Simulation summary

PtY<sub>3</sub> in Cmcm by r²SCAN → magnetisation 0.14 T, spin polarisation at Fermi level 26 %
InNiTe<sub>2</sub> in I-42d by r2SCAN+rVV10 → magnetisation 0.064 T, spin polarisation at Fermi level -35 %
F<sub>8</sub>Pu<sub>2</sub>Rb in C2/m by r²SCAN → magnetisation 0.61 T, spin polarisation at Fermi level 100 %
CoFe<sub>2</sub>Ni<sub>8</sub> in C2/m by r²SCAN → magnetisation 1.33 T, spin polarisation at Fermi level -64 %
Ge<sub>2</sub>IrLa<sub>4</sub> in C2/m by r²SCAN → magnetisation 0.017 T, spin polarisation at Fermi level 3 %
Co<sub>9</sub>MnV<sub>2</sub> in P4/mmm by r²SCAN → magnetisation 1.15 T, spin polarisation at Fermi level -75 %
AuFeV in I4mm by r²SCAN → magnetisation 0.19 T, spin polarisation at Fermi level -43 %
Mn2Pt2O7 in Fd-3m by r2SCAN+U → magnetisation 0.79 T, spin polarisation at Fermi level 100 %
Bi<sub>2</sub>CeS<sub>6</sub>Tl<sub>3</sub> in C2/m by r2SCAN+rVV10 → magnetisation 0.036 T
eta-CFe<sub>6</sub>W<sub>6</sub> by r²SCAN → magnetisation 0.98 T, spin polarisation at Fermi level 17 %
Br<sub>6</sub>CeRb<sub>3</sub> in P2<sub>1</sub>/c by r2SCAN+U → magnetisation 0.028 T
BaCaRh<sub>4</sub> in F-43m by r²SCAN → magnetisation 0.11 T, spin polarisation at Fermi level -36 %
BaSr2In2 in P4/mbm by r²SCAN → magnetisation 0.040 T, spin polarisation at Fermi level -4 %
Al<sub>3</sub>Sc<sub>4</sub>Ti in P4/mmm by r²SCAN → magnetisation 0.26 T, spin polarisation at Fermi level 8 %
Au<sub>2</sub>IrLa<sub>6</sub> in P2<sub>1</sub>/c by r²SCAN → magnetisation 0.018 T, spin polarisation at Fermi level -3 %
Fe<sub>4</sub>MgY in F-43m by r²SCAN → magnetisation 1.13 T, spin polarisation at Fermi level -49 %